formula	symmetry	functional	energy of formation [eV per atom]
KHI2	Pnnm	r2SCANh	-0.85
Ni3BeB2	Fmm2	DFT-r2SCAN	-0.31